Computed values

amorphous InGaZnO4 of low density (5.24 g/cm³), H atom (neighbours Zn at 1.57 Å (which has 2 O), In at 2.09 Å (4 O); nearest O at 2.77 and 2.82 Å) at an O vacancy holding one H (charge -1; as H on metal; the missing O was bonded to 1 In and 2 Zn; nearest metals In at 1.7 Å, Zn at 1.8 Å, Zn at 1.9 Å, Zn at 2.5 Å and Zn at 3.2 Å) / HSE06 on r2SCAN geometries (remark: such values missed their lab check, which had only other elements; a learned potential made the glass; metals trap two of the electrons, and in HSE06 such forms are almost never as stable as charge +1) / ²H quadrupolar coupling constant (C_Q): 0.066 MHz / electric-field-gradient (EFG) asymmetry η: 0.26